DFT results

compound  symmetry  case  theory  remark  result
amorphous Ga2O3  -  O atom (bonded to 3 Ga; 3.12 Å from the defect) (the higher in coupling of 2 such) at an O vacancy (charge +2; the missing O was bonded to 3 Ga; nearest metals Ga at 1.7 Å, Ga at 2.0 Å, Ga at 2.8 Å, Ga at 3.3 Å and Ga at 3.3 Å)  LAK on r²SCAN geometries  such values missed their lab check; a learned potential made the glass; includes a lasting rearrangement of the glass  C_Q (e²qQ/h) of ¹⁷O 5.92 MHz
α-quartz silica  -  (C_O–Kᵢ) defect complex, net spin 1 μB at charge 0 and 0 μB at charge -1  DD-r²SCAN  such values missed their lab check  PL band width W(0 K) for electron capture by the 0 state 0.70 eV; luminescence band width at 0 K for capture of a hole by the defect with charge -1 0.71 eV
Zn/Rh(110) (single adatom)  -  -  transition-state theory on r²SCAN+rVV10 with PBEsol's prefactor  this method missed its lab check on barriers; the slab's magnetism may be an artefact  hopping rate per path in the easiest direction at 25 °C 9.4e+06 s⁻¹; hopping rate per path in the easiest direction at 100 °C 1.1e+08 s⁻¹; hopping rate per path in the easiest direction at 250 °C 1.9e+09 s⁻¹; hopping rate per path in the easiest direction at 400 °C 9.1e+09 s⁻¹
monoclinic HfO2  P21/c  Si on Hf's site next to Zr on Hf's site, charge +1, spin 1/2, about C1 symmetry, nucleus: Hf with 7 O at 2.02 to 2.39 Å, 2.07 Å from the atom with the most spin  HSE06  the isotropic part lacks core polarization  ¹⁷⁷Hf isotropic hyperfine parameter a_iso -22.9 MHz; ¹⁷⁷Hf anisotropic hyperfine parameter b (A∥ = a + 2b) -0.99 MHz
OH-terminated amorphous InGaZnO₄ (6.9 OH nm⁻²)  -  band of the O-H stretch of hydrogen-bonded OH bonded to Ga and In (one mode per cell) at the reacting site after the step O-H* + AlMe3 → O-AlMe2* + CH4, 1.2 nm² cell  PBEsol  one small patch, and a learned potential made the glass; the product may have lower forms  average length of the bonds undergoing the stretching vibration 0.996 Å
an adlayer of NO on Al/Cu-terminated η2-CuAl(001) (axes b < c < a)  -  1.23 nm² cell  rev-vdW-DF2  the surface itself rearranges; at best metastable in rev-vdW-DF2  φ (coverage 5.7 nm⁻²) 5.59 eV; mean Bader partial charge summed over each adsorbate, at 5.7 adsorbates per square nanometer -2.18 e
HfZrO4  Pc  Ga on Hf's site next to N on O's site, polar orthorhombic phase, Hf and Zr in alternate (001) planes, charge +1, spin 1/2, on the O site with 2 Hf and 1 Zr at a mean 2.11 Å, about C1 symmetry, nucleus: O with 1 N at 1.38 Å, 1 Hf at 2.14 Å and 1 Zr at 2.31 Å, 1.38 Å from the atom with the most spin  PBEsol on HSE06 geometries  -  Fermi contact hyperfine coupling a_iso of ¹⁷O -3.33 MHz; uniaxial hyperfine constant b of the oxygen-17 nucleus (A∥ = a + 2b) -23.9 MHz; ¹⁷O quadrupolar coupling constant CQ -11.0 MHz; ∫(ρ↑ − ρ↓) dV over the atom's Voronoi cell 0.139 electrons
trimolybdenum silicide  Pm3̄n  Cl trapped at a vacancy of Si, Cl next to 12 Mo, including the vacancy's formation, Cl taken from Cl2 gas, removed Si referred to the pure element  RPBE on rescaled r²SCAN geometries  not checked against measurements  dissolution energy neglecting zero-point vibrations 5.21 eV; solution energy E_sol with r²SCAN ZPE 5.22 eV